First-principles data

gaseous RuBr(CO)2⁻ (singlet, anion of: bromodicarbonylruthenium) was studied in ωB97X-D3(BJ), where its Ru-Br internuclear distance equals 2.476 Å, its distance from the ruthenium centre to a ligand carbon atom equals 1.784 Å, its minimum bond angle θ(Br–Ru–C) equals 138 °, its largest Br–Ru–C bond angle equals 139 ° and its θ_C-Ru-C equals 83 °.
Within ωB97X-D3(BJ), gaseous RuBr4⁻ (quartet, anion of: ruthenium tetrabromide) (remark: a ground state's spin is unsure) is found to have a distance from the ruthenium centre to a ligand bromine atom of 2.417 Å, a smallest angle subtended at ruthenium by two bonded bromine atoms of 92 ° and a maximum bond angle θ(Br-Ru-Br) of 161 °.
Within ωB97X-D3(BJ), gaseous RuBr3⁻ (quintet, anion of: ruthenium tribromide) is found to have a distance from the ruthenium centre to a ligand bromine atom of 2.467 Å and a θ_Br-Ru-Br of 120 °.
Within PBE0-D3(BJ), gaseous RuBr2 (remark: spin-orbit coupling is treated only roughly) is found to have a central-atom-to-ligand Ru-Br distance of 2.371 Å, an intrinsic atomic orbital charge on the central Ru of 0.87 e and a central-atom Ru charge from Bader charge analysis of 0.93 e.